1. T′-La2CuO4 (I4/mmm, tetragonal), Co atom occupying a Cu lattice site, 1 in 5: vdW-DF-C09 average DOS within approximately ±0.4 eV of the Fermi level 0.226 states/eV per atom, spin polarization near the Fermi level -52.62 %, total magnetic moment per cell 2.629 μB, highest spin moment of any atom 1.862 μB